Computed values

formula, symmetry, case, functional, remark, result
amorphous phase of Ir65Si35, -, amorphized by a melt-quench cycle, r2SCAN on PBEsol geometries, not fully relaxed; a learned potential made the glass, total DOS per atom at the Fermi energy 0.51 states/(eV atom)
Mo, Im-3m, "unsupported (100) film with a thickness of 0.16 nm, made, 1-atom-thick layer", RPBE on rescaled r2SCAN geometries, the relaxation wasn't fully converged, "g(EF), electronic density of states per atom at the Fermi level 2.07 states/(eV atom)"
Rh, Fm-3m, "free-standing 0.22 nm thick (111) film, 1 atomic layer", RPBE on rescaled r2SCAN geometries, -, "g(EF), electronic density of states per atom at the Fermi level 2.30 states/(eV atom)"
Ir, Fm-3m, "randomly placed interstitial H atoms, 2.9 per 100 lattice sites", r2SCAN on PBEsol geometries, -, "g(EF), electronic density of states per atom at the Fermi level 0.83 states/(eV atom)"
Au, Fm-3m, "unsupported (111) film with a thickness of 0.48 nm, made, thickness of 2 atomic planes", PBEsol + non-self-consistent spin-orbit coupling on rescaled r2SCAN geometries, -, "g(EF), electronic density of states per atom at the Fermi level 0.345 states/(eV atom)"
NiAl, Pm-3m, "free-standing 1.29 nm thick (100) film, 9 atomic layers, both faces Al-terminated, with 6.1 H atoms/nm² adsorbed in an ordered layer on the top face", r2SCAN, -, N(EF) per atom of the conductor 0.496 states/(eV atom)
Ta, Im-3m, "random distribution of interstitial carbon, c = 3.0/100 per lattice site", PBEsol, -, "g(EF), electronic density of states per atom at the Fermi level 1.1 states/(eV atom)"
amorphous Ir80Al20, -, melt-quenched, PBEsol, a learned potential made the glass, total DOS per atom at the Fermi energy 0.89 states/(eV atom)
W, Im-3m, "free-standing [100] NW (diameter 1.01 nm), 16 atoms/cell", PBEsol + non-self-consistent spin-orbit coupling on rescaled r2SCAN geometries, -, "g(EF), electronic density of states per atom at the Fermi level 0.954 states/(eV atom)"
ZrSi2, Cmcm, "randomly distributed Zr vacancies, concentration 35% on the zirconium sublattice, 11.8 per 100 sites overall", LDA on PBEsol geometries, "many defects may have changed form on relaxing; a cell changed shape, which a film might not allow", "g(EF), electronic density of states per atom at the Fermi level 0.38 states/(eV atom)"
amorphous Ti54Si36N10, -, melt-quenched, r2SCAN on PBEsol geometries, a learned potential made the glass, total DOS per atom at the Fermi energy 0.60 states/(eV atom)
CoSi, P213, "randomly placed C atoms on Si sites, 6.2 per 100 lattice sites, or 12% of the Si sites", r2SCAN on PBEsol geometries, -, "g(EF), electronic density of states per atom at the Fermi level 0.22 states/(eV atom)"
Ag, Fm-3m, "unsupported (111) film with a thickness of 4.03 nm, made, thickness of 17 atomic planes", r2SCAN, -, "g(EF), electronic density of states per atom at the Fermi level 0.267 states/(eV atom)"
Mo3Al, Pm-3n, "unsupported (100) film with a thickness of 0.68 nm, made, 5-atomic-layer film, mixed Al–Mo termination at each surface", RPBE on rescaled r2SCAN geometries, functionals differ widely on its moments, "g(EF), electronic density of states per atom at the Fermi level 0.772 states/(eV atom)"
WSi2, I4/mmm, "random distribution of interstitial oxygen, c = 5.8/100 per lattice site", LDA on PBEsol geometries, -, "g(EF), electronic density of states per atom at the Fermi level 0.12 states/(eV atom)"
TiSi2, Fddd, "unsupported (001) film with a thickness of 1.7 nm, made, a < b < c, 8 atomic layers thick, ordered O adlayer on the top surface at 5.1 atoms/nm²", PBEsol on rescaled r2SCAN geometries, -, N(EF) per atom of the conductor 0.448 states/(eV atom)